Computed values

Calculations on tetragonal MnFeCoNi9 [P4mm] with SCAN yield a net magnetic moment of 1.27 μB per atom. Calculations on monoclinic ordered Mg0.5Cd0.5CoO2 [Pm] with DFT-PBEsol yield a net magnetic moment of 0.75 μB per atom. With PBE+rVV10L, we obtain for monoclinic VSnSe4 [P2/m] ([010] axis strained uniaxially by -3%) a net magnetic moment of 0.00 μB per atom. Calculations on Ti2YScO6 [P3m1] (at 3 GPa) with SCAN yield a net magnetic moment of 0.20 μB per atom. With revPBE, we obtain for orthorhombic Cd2MnO4 [Fmmm] (under 2.5 GPa) a net magnetic moment of 0.00 μB per atom. Calculations on monoclinic RuCo2Cu [C2/m] with DFT-PBEsol (remark: not the ground state) yield a net magnetic moment of 0.63 μB per atom. Calculations on tetragonal Hf2NbTiO8 [P-42m] with DFT (r2SCAN) yield a net magnetic moment of 0.08 μB per atom. With DFT-PBEsol, we obtain for CrTi5ZrN7 [I4mm] (+1.2% shear strain between [001] and [100]) a net magnetic moment of 0.15 μB per atom. Calculations on monoclinic Li2CoTiO4 [C2/m] with LDA+U yield a net magnetic moment of 0.38 μB per atom. With DFT-PBE, we obtain for tetragonal VWN2Se2 [P4/mmm] (under biaxial strain of +3% in the (001) plane, other dimensions fixed) a net magnetic moment of 0.23 μB per atom. With DFT (r2SCAN), we obtain for BiCrS2Br2 [Pmm2] (+3.6% uniaxial strain along [010]) a net magnetic moment of 0.50 μB per atom. Calculations on trigonal Zn2NiO3 [P-3m1] (under biaxial strain of -3% in the (0001) plane, other dimensions fixed) with DFT (LDA) yield a net magnetic moment of 0.00 μB per atom. Calculations on cubic FeF3 [Pm-3m] (under biaxial strain of +1.6% in the (001) plane, other dimensions fixed) with DFT-PBEsol yield a net magnetic moment of 1.24 μB per atom. With PBEsol+U, we obtain for rhombohedral NiBi2PbO6 [R3] a net magnetic moment of 0.20 μB per atom. With DFT-PBE, we obtain for hexagonal VMoS2Se2 [P-6m2] a net magnetic moment of 0.15 μB per atom. Calculations on ilmenite-type MnSnO3 [R-3] (at 3 GPa) with PBE0 yield a net magnetic moment of 0.00 μB per atom.